Simulation summary

CCo₄Fe₂Zn₂ (I4/mmm); DFT-r2SCAN; imaginary dielectric function ε2 (interband only) at 3 eV 13; imaginary dielectric function ε2 (interband only) at 5 eV 7.7
ordered HgTe₀.₈Se₀.₂ (R3m); r2SCAN+rVV10; imaginary dielectric function ε2 (interband only) at 0.5 eV 3.9; imaginary dielectric function ε2 (interband only) at 0.75 eV 4.3; imaginary dielectric function ε2 (interband only) at 1 eV 4.6; imaginary dielectric function ε2 (interband only) at 1.25 eV 4.9; imaginary dielectric function ε2 (interband only) at 1.5 eV 6.3; imaginary dielectric function ε2 (interband only) at 2 eV 12
TaMo3B2C2 (Amm2); DFT-r2SCAN; imaginary dielectric function ε2 (interband only) at 3 eV 19; imaginary dielectric function ε2 (interband only) at 5 eV 13
SnZn₃ (P1̄); DFT-r2SCAN; imaginary dielectric function ε2 (interband only) at 0.5 eV 72; imaginary dielectric function ε2 (interband only) at 0.75 eV 55; imaginary dielectric function ε2 (interband only) at 1 eV 54; imaginary dielectric function ε2 (interband only) at 1.25 eV 47; imaginary dielectric function ε2 (interband only) at 1.5 eV 40; imaginary dielectric function ε2 (interband only) at 2 eV 32
Ga₂NiPt₃Y₂ (P3m1); DFT-r2SCAN; imaginary dielectric function ε2 (interband only) at 0.5 eV 89; imaginary dielectric function ε2 (interband only) at 0.75 eV 48; imaginary dielectric function ε2 (interband only) at 1 eV 31; imaginary dielectric function ε2 (interband only) at 1.25 eV 22; imaginary dielectric function ε2 (interband only) at 1.5 eV 17; imaginary dielectric function ε2 (interband only) at 2 eV 13
CuGe₂Nb (P4/nmm); DFT-r2SCAN; imaginary dielectric function ε2 (interband only) at 0.5 eV 30; imaginary dielectric function ε2 (interband only) at 0.75 eV 31; imaginary dielectric function ε2 (interband only) at 1 eV 29; imaginary dielectric function ε2 (interband only) at 1.25 eV 19; imaginary dielectric function ε2 (interband only) at 1.5 eV 23; imaginary dielectric function ε2 (interband only) at 2 eV 30
CuIn₃Mg₂ (Cmcm); DFT-r2SCAN; imaginary dielectric function ε2 (interband only) at 0.5 eV 145; imaginary dielectric function ε2 (interband only) at 0.75 eV 71; imaginary dielectric function ε2 (interband only) at 1 eV 47; imaginary dielectric function ε2 (interband only) at 1.25 eV 40; imaginary dielectric function ε2 (interband only) at 1.5 eV 39; imaginary dielectric function ε2 (interband only) at 2 eV 21
GeNbY (P4/nmm); DFT-r2SCAN; imaginary dielectric function ε2 (interband only) at 0.5 eV 21; imaginary dielectric function ε2 (interband only) at 0.75 eV 14; imaginary dielectric function ε2 (interband only) at 1 eV 14; imaginary dielectric function ε2 (interband only) at 1.25 eV 16; imaginary dielectric function ε2 (interband only) at 1.5 eV 19; imaginary dielectric function ε2 (interband only) at 2 eV 18
CuSb2S4 (Fd-3m); DFT-r2SCAN; imaginary dielectric function ε2 (interband only) at 3 eV 17; imaginary dielectric function ε2 (interband only) at 5 eV 9.0
Be₂PtZr₂ (P4/mbm); DFT-r2SCAN; imaginary dielectric function ε2 (interband only) at 0.5 eV 30; imaginary dielectric function ε2 (interband only) at 0.75 eV 46; imaginary dielectric function ε2 (interband only) at 1 eV 36; imaginary dielectric function ε2 (interband only) at 1.25 eV 22; imaginary dielectric function ε2 (interband only) at 1.5 eV 19; imaginary dielectric function ε2 (interband only) at 2 eV 21
Ag₄CuGa₇ (P3̄m1); DFT-r2SCAN; imaginary dielectric function ε2 (interband only) at 0.5 eV 145; imaginary dielectric function ε2 (interband only) at 0.75 eV 88; imaginary dielectric function ε2 (interband only) at 1 eV 52; imaginary dielectric function ε2 (interband only) at 1.25 eV 30; imaginary dielectric function ε2 (interband only) at 1.5 eV 24; imaginary dielectric function ε2 (interband only) at 2 eV 21
DyZn (Pm-3m); DFT-r2SCAN; imaginary dielectric function ε2 (interband only) at 3 eV 14; imaginary dielectric function ε2 (interband only) at 5 eV 5.5